Calculated properties

RbC2N2I3 in Pmmn | hybrid DFT (HSE06) | calculated band gap: 3.99 eV
YLa4N5 in I4 | hybrid DFT (HSE06) | calculated band gap: 1.02 eV